We ran PET-OMat-S (machine-learned potential) on V_As× (site 3 of 5) in In₂Ga₄PAs₅ (Cm, No. 8) (36-atom cell, from the pure elements) and found that its E_form is 2.95 eV.
When a neutral Ni vacancy in MgNi4P2 (P42/mnm) (28-atom cell, from the pure elements) is calculated with MACE-MPA-0 (machine-learned potential), the E_form is 1.24 eV.
When S_Te× in In₂STe₂ (Cm, No. 8) (35-atom cell, from the pure elements) is calculated with HSE06, the E_form is -0.27 eV.
We ran vdW-DF-cx on Pt_S× in La₆PtSe₃S₂ (P1̄, No. 2) (36-atom cell, from the pure elements) (remark: doubtful: it includes the strain energy of another functional's geometry) and found that its E_form is 3.01 eV.
We ran SevenNet-0 (machine-learned potential) on V_Ga× (site 1 of 4) in Ga₄Al₂P₅As (P3m1, No. 156) (36-atom cell, from the pure elements) and found that its E_form is 3.04 eV.
When Arᵢ× in BaN₃Cl (P2₁/m, No. 11) (30-atom cell, from the pure elements) is calculated with HSE06, the E_form is 2.07 eV.
We ran HSE06 on V_Ca× (8-fold site) in Ca₃Ga₃Si (P1̄, No. 2) (28-atom cell, from the pure elements) (remark: doubtful: it includes the strain energy of another functional's geometry) and found that its E_form is 2.14 eV.
We ran PET-OMAD-S (machine-learned potential) on a neutral Cu-on-Au antisite in Pt2Au2Cu3 (P-1) (28-atom cell, from the pure elements) and found that its E_form is -0.20 eV.
When V_Cu× (5-fold site) in Sr₂AgCu₃P₄ (P4̄m2, No. 115) (30-atom cell, from the pure elements) is calculated with PET-MAD-S 1.6 (machine-learned potential), the E_form is 0.93 eV.
When V_Cd× (site 1 of 2) in ordered Mg₀.₁₂₅Cd₀.₂₅Zn₀.₆₂₅O (Pm, No. 6) (32-atom cell, from the pure elements) is calculated with r²SCAN, the E_form is 4.97 eV.
We ran LDA on Seᵢ× in CuAsSe₂ (Pnma, No. 62) (32-atom cell, from the pure elements) (remark: doubtful: it includes the strain energy of another functional's geometry) and found that its E_form is 0.53 eV.
When V_Ti× in TiIn₃ (I4/mmm, No. 139) (36-atom cell, Ti-rich) is calculated with PBEsol, the E_form is 0.94 eV.
We ran r²SCAN+SOC on Mo_Ti× in TiTa₃Mo₄ (P4/mmm, No. 123) (32-atom cell, from the pure elements) (remark: doubtful: it includes the strain energy of another functional's geometry) and found that its E_form is -0.30 eV.
When Ni_Si× in Y₂NiSi₃ (P6/mmm, No. 191) (24-atom cell, from the pure elements) is calculated with PBEsol, the E_form is 1.14 eV.
When V_O× (next to 1 Ru and 1 Ta) in Ba₂TaRuO₆ (P4/mmm, No. 123) (30-atom cell, from the pure elements) is calculated with r²SCAN, the E_form is 4.95 eV.
When Laᵢ× in LaZr₂NbO₈ (I4̄, No. 82) (24-atom cell, from the pure elements) is calculated with vdW-DF3-opt2 (remark: doubtful: it includes the strain energy of another functional's geometry), the E_form is 3.20 eV.
When v_Si× (next to 2 Si, 4 Ta and 2 V) in TiTa₂VSi₈ (C2, No. 5) (36-atom cell, from the pure elements) is calculated with r²SCAN, the E_form is -0.87 eV.
We ran rVV10 on Rhᵢ× in Sc₂Rh₅P₂ (P4/mmm, No. 123) (36-atom cell, from the pure elements) (remark: doubtful: it includes the strain energy of another functional's geometry) and found that its E_form is 3.42 eV.
We ran r²SCAN on Ca_Rh× in Ca₂Rh₃P (R3̄m, No. 166) (24-atom cell, from the pure elements) and found that its E_form is 2.13 eV.
When V_Zr× in ZrS₂I₂ (C2/m, No. 12) (30-atom cell, from the pure elements) is calculated with r²SCAN+D3(BJ), the E_form is 7.44 eV.
We ran HSE06 on Ptᵢ× in MgPt₂Ga (P6₃/mmc, No. 194) (32-atom cell, from the pure elements) (remark: doubtful: it includes the strain energy of another functional's geometry) and found that its E_form is -1.21 eV.
We ran r²SCAN on Si_Ti× in titanium orthosilicate (F4̄3m, No. 216) (24-atom cell, from the pure elements) and found that its E_form is 1.15 eV.
When a neutral Sb-on-P antisite (site 4 of 6) in Ga3Al4P6Sb (R3m) (42-atom cell, from the pure elements) is calculated with r²SCAN, the E_form is 0.91 eV.
We ran SevenNet-0 (machine-learned potential) on S_Se× in ordered AgTe₀.₅SSe₀.₅ (Cc, No. 9) (48-atom cell, from the pure elements) and found that its E_form is 0.09 eV.